Simulation summary

According to DFT-LDA, brannerite-type ZnV2O6 (space group C2/m) has a conduction-band effective mass of 2.28 m_0.
At the DFT-LDA level, N₂PbSi (space group P3m1, trigonal) (remark: doubtful) shows a conduction-band effective mass of 0.53 m_0.
At the GLLB-SC level, ordered AlP₀.₇₅As₀.₂₅ (space group Amm2, orthorhombic) (biaxially strained by -1% in the (001) plane) shows a conduction-band effective mass of 0.32 m_0.
At the DFT (PBEsol) level, chalcopyrite MgSiN2 (space group I-42d) shows a conduction-band effective mass of 0.42 m_0.
According to r2SCAN meta-GGA, SnWO5 (space group Pm) (remark: doubtful) has a conduction-band effective mass of 0.48 m_0.
According to DFT (PBE), ordered Sn₀.₂Si₀.₈C (space group P3m1, trigonal) (uniaxial [1-100] strain of -2%) has a conduction-band effective mass of 0.37 m_0.
According to DFT (PBEsol), cubic spinel In₂O₄Zn has a conduction-band effective mass of 0.18 m_0.
According to WC, rutile (O₂Ti) (remark: doubtful) has a conduction-band effective mass of 0.84 m_0. In the lab, O2Ti (anatase, I41/amd) shows an electron mass of 1 m_e (single crystal).
According to DFT (PBEsol), ordered Zr₀.₇₅Hf₀.₂₅O₂ (space group Pmm2, orthorhombic) (uniaxial [100] strain of +1.5%) has a conduction-band effective mass of 0.78 m_0.
At the PW91 level, ordered GeHf₀.₅Ti₀.₅O₃ (space group Amm2, orthorhombic) (remark: doubtful) shows a conduction-band effective mass of 2.19 m_0.
According to WC, S₈Sn₃Ti (space group R-3m, rhombohedral) has a conduction-band effective mass of 0.66 m_0.
According to r2SCAN meta-GGA, CaO₂Zn (space group R3m, rhombohedral) has a conduction-band effective mass of 0.29 m_0.
According to DFT (PBEsol), Ba₂O₉SrTi₃ (space group Cmmm, orthorhombic) (uniaxial [100] strain of -1.6%) (remark: doubtful: the result may have an error that comes from the set-up or the analysis) has a conduction-band effective mass of 0.55 m_0.
At the r2SCAN meta-GGA level, MoO₉W₂ (space group Cmmm, orthorhombic) (biaxially strained by -2.25% in the (001) plane) (remark: doubtful) shows a conduction-band effective mass of 0.26 m_0.
According to DFT (PBEsol), Sc2InY2N5 (space group Immm) has a conduction-band effective mass of 0.29 m_0.
According to GFN1-xTB (tight binding), a two-dimensional structure of MoSSe (uniaxially strained in-plane by +1.5%, normal to a shortest lattice vector, remaining dimensions unchanged) has a conduction-band effective mass of 0.56 m_0.
According to r2SCAN meta-GGA, cubic F₆K₂Mn has a conduction-band effective mass of 2.59 m_0.
According to DFT-LDA, zinc-blende InP (uniaxial [110] strain of +1.5%) has a conduction-band effective mass of 0.04 m_0. In the lab, unstrained InP (zincblende, F-43m) shows an electron mass of 0.077 m_e (300 K).
At the GFN1-xTB (tight binding) level, wurtzite BP (space group P63mc) (-1% biaxial strain in the (0001) plane) shows a conduction-band effective mass of 0.54 m_0. In the lab, unstrained BP (zincblende, F-43m) shows an electron mass of 0.67 m_e (300 K).
According to GLLB-SC, GaInO₃ (space group R3c, rhombohedral) (+3% biaxial strain in (0001), no Poisson relaxation) has a conduction-band effective mass of 0.22 m_0.
At the DFT-LDA level, a two-dimensional structure of GaSe shows a conduction-band effective mass of 0.15 m_0.
According to DFT (PBE), O₆Pb₂ScTa (space group P4/mmm, tetragonal) (remark: doubtful) has a conduction-band effective mass of 0.46 m_0.
At the DFT (PBE) level, Fe₂O₆PbZr (space group R3, rhombohedral) (uniaxially strained by +2% along [0001], zero transverse strain) (remark: doubtful: the k-points may have missed a band edge, or a crossing of bands) shows a conduction-band effective mass of 8.06 m_0.
According to DFT (PBE), S₃Sr₂Zn (space group Pnma, orthorhombic) has a conduction-band effective mass of 0.37 m_0.
According to DFT (PBEsol), ZnSn2CdO4 (space group Cm) (on the lattice of ZnSn2GeO4) has a conduction-band effective mass of 0.23 m_0.
At the DFT (PBE) level, GaN₄Sc₂Y (space group Cm, monoclinic) (P = 12 GPa) shows a conduction-band effective mass of 0.29 m_0.
At the DFT (PBEsol) level, CsCNS (space group Pnma) (+2.4% shear strain between [010] and [001]) shows a conduction-band effective mass of 0.88 m_0.
According to DFT (PBE), Hf3SnO8 (space group P-4m2) (at 2 GPa) has a conduction-band effective mass of 0.44 m_0.
According to DFT-LDA, Al₄GaInN₆ (space group P3m1, trigonal) has a conduction-band effective mass of 0.34 m_0.
According to rSCAN, AgBrClNa (space group R3m, rhombohedral) has a conduction-band effective mass of 0.32 m_0.
At the DFT (PBEsol) level, Al₂B₂BaO₇ (space group R32, rhombohedral) shows a conduction-band effective mass of 0.54 m_0.
At the r2SCAN meta-GGA level, AlGa₂N₃ (space group P3m1, trigonal) (biaxially strained by +1% in the (0001) plane) shows a conduction-band effective mass of 0.21 m_0.